Calculated properties

r²SCAN+rVV10 run on α-SiO2(0001) (quartz) with 9.7 geminal Si–OH groups per nm², Zr atom (bonded to 4 Cl, and to 2 O of the surface) of intact adsorbed ZrCl4, adsorption density 0.70 nm⁻² finished: min. Zr-Cl bond distance = 2.33 Å, longest Zr–Cl bond length = 2.46 Å, d_min(Zr_ads–O_surf) = 2.33 Å, longest Zr–O(surf) bond length = 2.42 Å, height relative to the topmost heavy atom of the surface before adsorption = 1.8 Å
r²SCAN run on amorphous-phase InGaZnO4, O atom (bonded to 4 In; 3.62 Å from the defect) at an O vacancy (charge 0; the missing O was bonded to 3 In and 1 Ga; nearest metals In at 1.9 Å, In at 2.0 Å, In at 2.5 Å, Ga at 2.5 Å and Ga at 2.9 Å) (remark: not checked against measurements; a learned potential made the glass; with the core hole its sign may differ) finished: initial-state ΔBE(O 1s) vs. the O mean in the defect-free film = -0.23 eV, initial-state ΔBE(O 1s) vs. the same atom without the defect = -0.29 eV
TASK on r²SCAN geometries run on P-4m2 Si3Ge with 1.9×10²⁰ As atoms/cm³ occupying 1.56% of the Ge positions, neutral dopants arranged periodically in an ordered alloy, fixed undoped r2SCAN cell, without spin-orbit interaction (remark: not checked against measurements) finished: energy shift of the top of the valence band on doping, with the cores of the host atoms lined up = -0.012 eV, Bloch spectral weight of the VB edge = 99 %, VBM weight on As = 0.3 %, ΔE_CBM (doped minus undoped, host cores aligned) = -0.055 eV, CBM spectral weight = 97 %, As-projected weight of the conduction-band edge = 2.0 %
PBE0-D3(BJ)//ωB97X-D3(BJ) run on the gas-phase dissociative ionization e⁻ + IrI(CO)2 → Ir(CO)2 + I⁺ + 2 e⁻ (remark: not checked against measurements; includes a large, rough spin-orbit shift) finished: thermodynamic threshold energy at 0 K = 13.27 eV
DD-PBE0 on HSE06 geometries run on 4H-SiC (P63mc), P on Si's site next to interstitial H, 4H polytype, charge +1, spin 1/2, on the hexagonal site of Si, about C3v symmetry, nucleus: C with 1 H at 1.09 Å and 3 Si at 1.86 Å, 2.84 Å from the atom with the most spin (remark: this charge is never the stable one) finished: ¹³C isotropic hyperfine parameter a_iso = 23.8 MHz, b(¹³C) (where A∥ = a + 2b) = 6.56 MHz, net spin within the atom's Voronoi cell = 0.045 electrons
HSE06 run on diamond cubic Si (Fd-3m), Ta interstitial, N↑ − N↓ equivalent to 2 μB at q = +1 and 1 μB at q = 0 (remark: the spin is unsure; such values missed their lab check) finished: structural relaxation energy of the q = +1 state from the atomic positions of the q = 0 state = 0.08 eV, electron–phonon coupling strength (Huang–Rhys factor) in charge state +1, from the geometry of charge state 0 = 3.5, effective phonon energy ħΩ in charge state +1, along the +1/0 configuration coordinate = 24 meV, structural relaxation energy of the q = 0 state from the atomic positions of the q = +1 state = 0.08 eV, electron–phonon coupling strength (Huang–Rhys factor) in charge state 0, from the geometry of charge state +1 = 3.4, effective phonon energy ħΩ in charge state 0, along the +1/0 configuration coordinate = 24 meV
r²SCAN + a wind-force scattering model run on hexagonal Ru (P63/mmc), exchange of a solute W atom with a neighboring Ru vacancy, jump vector (1, 1, 0) in fractional coordinates, jump length 2.7 Å (remark: this method missed its lab check; its sign is often wrong in transition metals) finished: electron-wind coefficient K = Z*_wind ρ for current along the jump (negative for a push along the electron flow) = 151 μΩ cm
LAK on r²SCAN geometries run on amorphous oxide of In and Ga in the atomic ratio 3:1, O atom (bonded to 4 In; 3.84 Å from the defect) at interstitial H (charge -1; as a hydroxyl; nearest metals In at 2.4 Å, In at 2.5 Å, In at 2.6 Å, Ga at 2.9 Å and In at 2.9 Å) (remark: such values missed their lab check; a learned potential made the glass; it may ionize in a larger cell; metals trap two of the electrons, and in HSE06 such forms are almost never as stable as charge +1) finished: nuclear quadrupole coupling constant C_Q of ¹⁷O = 1.62 MHz
r²SCAN+rVV10//rev-vdW-DF2 run on MoI3* dissociation to MoI2* + I* at the (111) surface of molybdenum (remark: this method puts whole depositions too far uphill) finished: energy of reaction with all species adsorbed separately = 0.00 eV
transition-state theory on optB88-vdW//r²SCAN+rVV10 run on a-HfO2 (6.7 OH/nm²), reaction [C4H10N]* + Hf(NMe2)4 → NMe2* + [C4H10N]Hf(NMe2)3 (Hf(NMe2)4 = tetrakis(dimethylamido)hafnium) at a full inhibitor layer of butylamine (bound by BuNH2 + OH* → C4H10N* + H2O; 4.2 per nm²), less one molecule per cell,, 1.19 nm² slab cell, gas phase at 10 Pa (remark: not checked against measurements; from a constrained structure, not a true saddle; one patch of a glass that a learned potential made; the constraint may raise the top; the products lie above the transition state; with estimated vibrations) finished: log10 of the rate constant from the adsorbed state in s⁻¹ at 250 °C = -1.9
transition-state theory on ωB97M-V//r²SCAN+rVV10 run on amorphous Si3N4 with surface densities of 4.3 NH2 and 4.3 NH per nm², reaction NH2* + BuSH → SBu* + NH3 (BuSH = butanethiol), 1.16 nm² slab cell, gas phase at 10 Pa (remark: r2SCAN+rVV10 missed its lab check on sticking probabilities; its edge-sharing tetrahedra may be unusually reactive; one patch of a glass that a learned potential made; the slab has a lower form) finished: Ea(from adsorbed state, 250 °C) in the Arrhenius rate law = 1.13 eV, log10 of the rate constant from the adsorbed state in s⁻¹ at 250 °C = 0.7, lg(k_rev/s⁻¹), T = 250 °C = 0.9, log10 γ (γ = reaction probability per collision) at 250 °C = -10.2
PBEsol + dilute-defect thermodynamics run on orthorhombic Ru2Si (Pnma), 0.2 at% Ru above stoichiometry (remark: the same calculation in r2SCAN missed its lab check on diffusion in compounds; a lower path may exist) finished: effective activation energy for diffusion along c via the Ru antisite-vacancy pair at 300 °C (formation + migration) = 5.44 eV, effective activation energy for diffusion along c via the Si antisite-vacancy pair at 300 °C (formation + migration) = 5.46 eV, total effective activation energy along c for diffusion by vacancy pairs (divacancies) at 300 °C, formation plus migration = 5.47 eV, Q_eff (Si interstitial, ∥ c, 300 °C), formation plus migration = 4.72 eV
r²SCAN+rVV10 run on vitreous Si2N2O, reaction Si-N + H2 → Si-H + H-N of one molecule with one Si-N bond, one representative 1.73 Å bond, attacked Si coordinated by 1 O and 3 N, leaving N by 3 Si at 86° and 119° to that bond (remark: a learned potential made the glass; the highest of 3 saddles; the attacked bond doesn't fully break) finished: computed Γ-point band gap of the cell at the transition state = 3.54 eV
ωB97M-V//ωB97X-D3(BJ) run on HfF2 + O⁺ dissociation channel of isolated HfOF2⁺ (remark: not checked against measurements; the spin-orbit correction may lower a closed shell slightly too much) finished: 0 K dissociation energy = 10.33 eV
r²SCAN+rVV10//rev-vdW-DF2 run on [CH3][N]1[SiH]2[N]([CH3])[C]12[CH3] adsorbed on Ir(111) (remark: the same calculation in rev-vdW-DF2 missed its lab check on binding energies; a pose with a barely broken bond is lower; some starts fell apart, so it may be short-lived) finished: harmonic Gibbs free energy of adsorption at 10 Pa and 200 °C = -2.93 eV, harmonic Gibbs free energy of adsorption at 10 Pa and 300 °C = -2.57 eV, harmonic Gibbs free energy of adsorption at 10 Pa and 400 °C = -2.22 eV
ωB97X-D3(BJ) run on the transition state of the gas-phase reaction Ru(C2H5)Cp(CO) + SiH3OH → RuH(OSiH3)(C2H5)Cp(CO), singlet path; second reactant: a molecular model of a lone silanol, in its smallest model; surface modeled: silica finished: H-O distance (breaking bond) = 1.43 Å, MBO of the breaking H–O bond = 0.23, distance between the Ru and H atoms of the bond being made = 1.60 Å, Mayer bond order of the developing ruthenium–hydrogen bond = 0.62, distance between the Ru and O atoms of the bond being made = 2.14 Å, Mayer bond order of the developing ruthenium–oxygen bond = 0.47